Simulation summary

Calculations on Sc2Si3 (space group Imm2) with r²SCAN-L yield a density of states within about 0.2 eV of the Fermi energy of 0.376 states/eV per atom.